Computed values

According to PBE, K2AgBi (Cmcm, orthorhombic) (+1.5% uniaxial strain along [100]) has a m_e* of 0.16 m₀.
According to GFN1-xTB (tight binding), GeSi2N4 (Pm, monoclinic) (-0.8% biaxial strain in the (001) plane) has a harmonic mean of the directional hole effective masses of 2.046 m₀, an elastic strain energy of 1.299 meV/atom and an average of the two in-plane principal stresses (tension taken as positive) of -2.223 GPa.
According to r2SCAN, Fe2Co7Mn (P3m1, trigonal) has a density of states N(E) averaged over approximately E_F ± 0.2 eV of 0.772 states/eV per atom, a spin polarisation of the electronic states near the Fermi level of -61.65 % and a largest local spin magnetic moment μ_spin of 3.147 Bohr magnetons.
At the MACE-MPA-0 (machine-learned potential) level, TiTaNbC3 (P3m1, trigonal) (remark: without LO-TO splitting) shows a highest phonon wavenumber at q = 0 (without LO–TO splitting) of 651 1/cm.
According to revPBE, Ta6CAsN4 (Pm, monoclinic) (+3% uniaxial strain along [100]) has a calculated E_g of 0.00 eV.
According to r2SCAN+rVV10, TaNbW2Se8 (P-6m2, hexagonal) (remark: doubtful: it includes the strain energy of another functional's geometry) has a formation energy per atom of -0.76 eV per atom.
At the LDA level, Sc2GaAlO6 (P-6m2) (-1% biaxial strain in the (0001) plane) shows a strain component in the direction normal to (0001) of 0.978 %.
According to SevenNet-0 (machine-learned potential), α-MnTe (P63/mmc) (+2.4% biaxial strain in the (0001) plane) (remark: doubtful: it relaxed to a cell whose proportions differ from the given one's by over 8%) has an elastic strain energy of 8.134 meV/atom and an average of the two in-plane principal stresses (tension taken as positive) of 2.348 GPa.